First-principles data

Compound; Symmetry; System; Functional; Remark; ΔEf [eV]
MgHgZn4S6; P3m1; neutral Li interstitial, relative to the pure elements, supercell of 36 atoms; r2SCAN; -; 0.16
V4W3; I4/mmm; neutral W vacancy (14-fold site), 35-atom cell, V-rich; r2SCAN+SOC; doubtful: it includes the strain energy of another functional's geometry; 3.65
SrMg2AuGa; I4mm; neutral Mg-on-Ga antisite, 25-atom cell, from the pure elements; SevenNet-0 (machine-learned potential); -; 0.89
Ga3Al5P8; Amm2; neutral H interstitial, 32-atom cell, from the pure elements; LDA; doubtful: it includes the strain energy of another functional's geometry; 1.51
Pt3PdSe8; -; neutral Se-site vacancy (next to 1 Pd and 2 Pt) in a sheet, relative to the pure elements, supercell of 48 atoms; r2SCAN; -; 1.85
VTa4NbC6; P-3m1; neutral V-on-Ta antisite (site 1 of 2), 48-atom cell, from the pure elements; HSE06; doubtful: it includes the strain energy of another functional's geometry; 0.57
AlSb; P42/mnm; neutral Al-site vacancy, 32-site supercell, μ_Al at the Al-rich limit; PBEsol; doubtful; 2.35
Nb2Cu3Al; P63/mmc; neutral Cu-site vacancy, relative to the pure elements, supercell of 36 atoms; r2SCAN; -; 1.82
Zr6RhAs2; P31m; neutral As-on-Zr antisite (14-fold site), 27-atom cell, from the pure elements; r2SCAN+D3(BJ); -; 0.12
Ca2Pt3Sb; R-3m; neutral antisite Ca on the Sb sublattice, relative to the pure elements, supercell of 24 atoms; MS1; doubtful: it includes the strain energy of another functional's geometry; 1.84
Sc5Al3; P4/mmm; neutral He interstitial, 32-atom cell, Sc-rich; mBEEF; doubtful: it includes the strain energy of another functional's geometry; 1.91
PuNTe; P4/nmm; neutral Pu-site vacancy, relative to the pure elements, supercell of 24 atoms; LDA; doubtful: it includes the strain energy of another functional's geometry; 7.26
Ba3Bi4O12; Im-3; neutral O interstitial, relative to the pure elements, supercell of 38 atoms; LDA; doubtful: it includes the strain energy of another functional's geometry; 0.61
LaYGaAl; F-43m; neutral antisite La on the Y sublattice, relative to the pure elements, supercell of 32 atoms; PET-OMat-S (machine-learned potential); -; 0.23
Ba2Sn2Sb3; P-1; neutral Sb-site vacancy (site 2 of 3), relative to the pure elements, supercell of 28 atoms; PET-OMAD-S (machine-learned potential); -; 0.30
Ru3PtNi3Ge4; P3m1; neutral O interstitial, 33-atom cell, from the pure elements; LDA; doubtful: it includes the strain energy of another functional's geometry; -2.60